Calculated properties

A pair made of Y on the Hf site and P on the Si site in zircon-type hafnium(IV) silicate (charge -2, atom: P with 3 O at 1.57 to 1.59 Å and 1 Si at 2.30 Å, part of the defect) was studied in r²SCAN ΔSCF (remark: such values missed their lab check, which had only other elements), where its P 2p XPS chemical shift vs. P on the Si site (q = +1) equals -3.16 eV, its P 2p BE shift due to initial-state effects, relative to the P-on-Si defect at q = +1 equals -2.86 eV and its final-state screening term in ΔE$_{B}$(P 2p) relative to P_Si(q = +1) equals -0.30 eV.

Au in an interstitial position in θ-aluminum(III) oxide (C2/m) (in the lowest-energy configuration along its migration path) was studied in DFT (PBEsol) (remark: a rival form or path lies close; not checked against measurements), where its Ω$_{rel}$ for q = +1 with E$_{F}$ at the valence-band maximum equals 20.0 Å3 and its relaxation volume for q = +1, E$_{F}$ at the CBM equals 27.2 Å3.